AlBaN7O2Si5 (P1)
functional: DFT-HSE06
optical dielectric constant: 3.66
wavenumber of the lowest optical phonon at the Γ point: 52 cm⁻¹
max. Gamma-point phonon frequency (incl. LO/TO splitting): 1194 cm⁻¹

Na3O4V (Pmn2_1)
functional: r2SCANh
optical dielectric constant: 2.49
wavenumber of the lowest optical phonon at the Γ point: 91 cm⁻¹
max. Gamma-point phonon frequency (incl. LO/TO splitting): 921 cm⁻¹

Ca2MoO6Ta (P2_1/m)
functional: HSE06, on the structure from r2SCAN+U
optical dielectric constant: 5.00

Sr12Al14O33 (I-4)
functional: PBE0
optical dielectric constant: 2.59
wavenumber of the lowest optical phonon at the Γ point: -32 cm⁻¹
max. Gamma-point phonon frequency (incl. LO/TO splitting): 916 cm⁻¹

hexagonal GaO3Y (P6_3cm)
functional: r2SCANh
optical dielectric constant: 3.74
wavenumber of the lowest optical phonon at the Γ point: 104 cm⁻¹
max. Gamma-point phonon frequency (incl. LO/TO splitting): 742 cm⁻¹

B2MgO4 (Pbcn)
functional: DFT-r2SCAN
optical dielectric constant: 2.68

Ge2O7Sr3 (I4/mmm)
functional: r2SCANh
optical dielectric constant: 3.74
wavenumber of the lowest optical phonon at the Γ point: 106 cm⁻¹
max. Gamma-point phonon frequency (incl. LO/TO splitting): 732 cm⁻¹

BCu2InS4 (I-4)
functional: B3LYP
optical dielectric constant: 6.63
wavenumber of the lowest optical phonon at the Γ point: 71 cm⁻¹
max. Gamma-point phonon frequency (incl. LO/TO splitting): 602 cm⁻¹

BaTa2O6 (Pbam)
functional: r2SCANh
optical dielectric constant: 4.30
wavenumber of the lowest optical phonon at the Γ point: 51 cm⁻¹
max. Gamma-point phonon frequency (incl. LO/TO splitting): 864 cm⁻¹

Mg3Hg2Se5 (C2)
functional: DFT-r2SCAN
optical dielectric constant: 5.96
wavenumber of the lowest optical phonon at the Γ point: 30 cm⁻¹
max. Gamma-point phonon frequency (incl. LO/TO splitting): 315 cm⁻¹

fresnoite-type K2O8V3
functional: HSE06, on the structure from r2SCAN+U
optical dielectric constant: 3.15

Ge3O8Zn2 (P4_332)
functional: r2SCAN0
optical dielectric constant: 3.34
wavenumber of the lowest optical phonon at the Γ point: 120 cm⁻¹
max. Gamma-point phonon frequency (incl. LO/TO splitting): 818 cm⁻¹